{"formula": "ordered ZnSiSb0.5As1.5", "sg": "C2", "xc": "strained cells' stresses (r2SCAN)", "longitudinal modulus, as AMSET was given it [GPa]": 129}